{"formula": "fluorine-passivated Si(100)-2×1 surface with a single F on every dimer atom", "case": "C atom (in C6H16NSi; bonded to 3 H and C; one of 4 alike) of reacted SiH3(NiPr2) (split into C6H16FNSi (with F from the slab, with no bond to the surface) and H (on Si)), coverage = 0.85/nm2", "xc": "PBEsol ΔSCF on r2SCAN+rVV10 geometries", "remark": "not checked against measurements; other products may be lower", "C 1s core-level shift (CLS) from the line of C with bonds to 3 H and to C in gas-phase SiH3(NiPr2) [eV]": -0.25}
{"formula": "baddeleyite (ZrO2)", "case": "Hf–Si defect pair (Hf_Zr–Si_Zr), charge 0, atom: Hf with 7 O at 2.04 to 2.27 Å, part of the defect", "xc": "HSE06 ΔSCF on r2SCAN geometries", "remark": "such values missed their lab check, which had only other elements; the frozen core may make Hf's shifts 10 to 20% too large", "Hf 4f XPS chemical shift vs. Hf on the Zr site (q = 0) [eV]": -0.07}
{"formula": "inward diffusion of C at the Al-terminated θ-CuAl2(001) surface", "case": "1.4 C atoms/nm², from its most stable site up to 2.15 Å deep to that 2.15 to 5 Å deep", "xc": "BEEF-vdW + harmonic transition-state theory on rescaled rev-vdW-DF2 geometries and vibrations", "remark": "not checked against measurements", "log10 k (k in s⁻¹) at 200 °C": 8.4, "log10 k (k in s⁻¹) at 300 °C": 9.2, "log10 k (k in s⁻¹) at 400 °C": 9.8}
{"formula": "Si0.5Ge0.5(100)-(2×1):H (one H bonded to each dimer atom)", "case": "band of the C-C stretch of CH3 bonded to C (mixed with the rock of CH3 bonded to C; the higher in wavenumber of 2 such; 3 modes per cell) at the reacting site after the step Si-H* + Hf(NEtMe)4 → Si-Hf(NEtMe)3* + HNEtMe, in-plane cell area of 1.2 nm²", "xc": "rev-vdW-DF2", "remark": "one random arrangement of the alloy; the product may have lower forms", "⟨d⟩ of the stretching bonds [Å]": 1.530}
{"formula": "cubic SrTiO3 (Pm-3m) with Ge on 12.5% of the Ti sites (2.1×10²¹ cm⁻³)", "case": "periodic array of neutral dopants, at the undoped r2SCAN lattice, no spin-orbit coupling", "xc": "r2SCAN", "remark": "not checked against measurements", "computed undoped host band gap [eV]": 2.279, "computed eigenvalue gap between occupied and empty bands of the doped system on the k-mesh used [eV]": 2.311}
{"formula": "RhAl", "sg": "Pm-3m", "case": "vacancy-assisted Pd migration, substituting for Al, as a complex with a vacant Al site", "xc": "PBEsol on r2SCAN geometries", "remark": "not checked against measurements; an upper bound; activation energies built on it missed their lab check", "3D migration barrier [eV]": 2.98, "highest saddle-point energy for solute jumps, relative to the most stable solute–vacancy pair [eV]": 1.68}
{"formula": "ZrCl4 adsorbed on AlN(10-10), with one F on each top Al and one H on each top N", "case": "coverage 1.08 × 10¹⁴ cm⁻², molecular state", "xc": "HSE06-D3//r2SCAN+rVV10", "remark": "not checked against measurements", "adsorption energy E_ads (negative = exothermic) [eV]": -1.51}
{"formula": "interstitial Si near the interface of SiO2 on Si3N4", "case": "6.6 Å into the amorphous Si3N4 from interface 2, bonded to 4 N at charge +4, bonded to 1 H + 2 N + 1 Si at charge -2", "xc": "HISS", "remark": "one site in one model; includes a wider rearrangement of the stack; its rebonding leaves an atom further out short of a bond; the defect moves or rebonds away from this site; not converged with the cell's size; the same calculation in HSE06 missed its lab check", "(+4/+2) charge transition level above the VBM of amorphous Si3N4 [eV]": 1.23}
{"formula": "CO* on Al/Ru-terminated RuAl(110)", "xc": "optB88-vdW//rev-vdW-DF2", "remark": "the same calculation in rev-vdW-DF2 missed its lab check", "E_ads (negative if bound) [eV]": -2.20, "reaction energy to form it from the gases CH4, H2O and H2 [eV]": 0.43}
{"formula": "breakup of surface-bound IrH(CO)4 into adsorbed IrH(CO)3 and CO fragments on the (111) face of iridium already carrying 5.8 NH per square nanometer", "case": "in-plane cell area 1.03 nm²", "xc": "harmonic transition-state theory on optB88-vdW//rev-vdW-DF2", "remark": "the same calculation in rev-vdW-DF2 missed its lab check on clean surfaces' barriers; the layer rearranges into a higher form than its reference, and a lower one may exist; an earlier saddle may be higher; may be too fast, as any rise to the separated fragments isn't counted", "common logarithm of the reaction probability per surface collision from the gas phase at 300 °C, layer blocking not included": 0.0}
{"formula": "Ga dangling bond (backed by three N) after Cl addition, near the interface of SiO2 on the polar faces of GaN", "case": "in the GaN, 0.6 Å away from interface 1 with SiO2, gallium face (0001)", "xc": "HSE06", "remark": "one site in one model; the site was built around H, so may be tight; a lower structure may be missing; the passivant doesn't stay bonded at the defect; the defect moves or rebonds away from this site; not checked against measurements", "final-minus-initial energy of the passivation reaction, exchanging atoms with molecular Cl2, at EF = Ev + Eg/2 of GaN [eV]": -1.12, "reaction energy for defect + HCl → passivated defect + 1/2 H2 (negative if exothermic), Fermi level at midgap of GaN [eV]": -0.14}
{"formula": "reaction Rh(EtCp)(chd)* → Rh(EtCp)* + chd* on Rh(211) precovered with 7.9 O per nm²", "case": "1.78 nm² cell, chd: 1,3-cyclohexadiene", "xc": "harmonic transition-state theory on r2SCAN+rVV10//rev-vdW-DF2", "remark": "the same calculation in rev-vdW-DF2 missed its lab check on clean surfaces' barriers; the layer rearranges into a higher form than its reference, and a lower one may exist; the slab's lower magnetic state isn't used; may be too fast, as any rise to the separated fragments isn't counted", "common logarithm of the reaction probability per surface collision from the gas phase at 300 °C, layer blocking not included": 0.0}
{"formula": "monoclinic HfO2", "sg": "P21/c", "case": "Ti on Hf's site next to Zr on Hf's site, charge +1, spin 1/2, about C1 symmetry, nucleus: Ti with 7 O at 1.88 to 2.24 Å, part of the defect, 2.06 Å from the atom with the most spin", "xc": "HSE06", "remark": "not checked against measurements", "⁴⁷Ti quadrupolar coupling constant [MHz]": 11.1, "EFG asymmetry (Vxx − Vyy)/Vzz": 0.18}
{"formula": "gaseous PCl2(hmds)", "case": "name: (bis(trimethylsilyl)amino)dichlorophosphine", "xc": "binary-encounter-Bethe (BEB) theory on Hartree-Fock orbitals with an ωB97M-V threshold", "remark": "not checked against measurements", "electron-impact total ionization cross section (TICS) at 70 eV [Å²]": 33.5, "electron-impact total ionization cross section (TICS) at 100 eV [Å²]": 32.4, "electron-impact total ionization cross section (TICS) at 200 eV [Å²]": 25.3, "electron-impact total ionization cross section (TICS) at 500 eV [Å²]": 14.6, "electron-impact total ionization cross section (TICS) at 1000 eV [Å²]": 8.77}
{"formula": "α-cristobalite SiO2(101) with 4.9 single silanols per nm²", "case": "band of the Si-O stretch of O bonded to Ru and Si (one mode per cell) at the reacting site after the step O-Ru(C5H5)* + H2O + H2O → O-Ru(OH)* + CpH + H2O (earlier: RuCp2 binds at O-H and loses Cp as CpH), 1.6 nm² cell", "xc": "rev-vdW-DF2", "remark": "such values missed their lab check in r2SCAN+rVV10; the product may have lower forms", "harmonic vibrational wavenumber ν̃ [cm⁻¹]": 1000}
{"formula": "HfO2 + 6.25 at.% Al + 6.25 at.% Ta (cation basis), orthorhombic Pbca, antipolar", "case": "εxx = εyy = 0% referred to the polar phase's (001) plane, this phase's own lowest-energy orientation, one SQS realization, Hf28Al2Ta2O64", "xc": "r2SCAN+rVV10", "remark": "not checked against measurements", "film energy relative to the polar orthorhombic phase (Pca2_1) film [meV per formula unit]": 6.9}